Formula; Case; Method; Remark; Result
GaN (P63mc) with Mg on 6.25% of the Ga sites (2.7×10²¹ cm⁻³); periodic array of neutral dopants, at the undoped r2SCAN lattice, site symmetry 3m; r²SCAN; not checked against measurements; "mean nearest-neighbor distance of Mg 2.018 Å; shortest nearest-neighbor distance of Mg 2.017 Å; longest nearest-neighbor distance of Mg 2.022 Å; displacement of Mg from the lattice site 0.02 Å; mean nearest-neighbor distance of the replaced atom in the undoped host 1.948 Å"
InP (F-43m) with Mg on 3.7% of the In sites (7.3×10²⁰ cm⁻³); periodic array of neutral dopants, at the undoped r2SCAN+rVV10 lattice, site symmetry -43m; r²SCAN; not checked against measurements; "mean nearest-neighbor distance of Mg 2.513 Å; displacement of Mg from the lattice site 0.00 Å; mean nearest-neighbor distance of the replaced atom in the undoped host 2.549 Å"
magnesium-doped GaAs (F-43m) with a dopant concentration of 8.1×10²⁰ atoms/cm³ (3.7% of the gallium replaced); neutral dopants in a periodic supercell, lattice constants fixed at the undoped r2SCAN values, -43m site symmetry; r²SCAN; not checked against measurements; "mean nearest-neighbor distance of Mg 2.525 Å; displacement of Mg from the lattice site 0.00 Å; mean nearest-neighbor distance of the replaced atom in the undoped host 2.454 Å"